According to r²SCAN, the (10-11) surface of trigonal FeCo2Si6 (space group P-3m1) has a surface energy γ of 1.61 J m⁻². At the r²SCAN level, zinc-blende gallium arsenide (space group F-43m) shows a net magnetic moment μ of 0.00 μB/atom. According to r²SCAN, the (12-30) surface of hexagonal Tb2Fe12As7 (space group P-6) has a surface energy γ of 1.20 J m⁻². At the GGA-PBEsol level, the (331) surface of cubic ScIr2Al (space group Fm-3m) shows a surface energy γ of 2.48 J m⁻². According to vdW-DF-cx, monoclinic TiNb3S8 (space group P2/m) has a net magnetic moment μ of 0.00 μB/atom. At the phonons alone in r2SCAN, at 300 K level, rhombohedral Mg2AgB3 (space group R-3m) shows an electron MFP at room temperature from r²SCAN of 16.8 nm. According to r²SCAN, the (100) surface of Si16BC14N (space group P1) (remark: may be polar) has a surface energy γ of 3.02 J m⁻². According to r²SCAN, rhombohedral strontium hafnate (space group R-3c) (remark: without LO-TO splitting) has a highest optical phonon frequency at Γ of 825 cm^-1.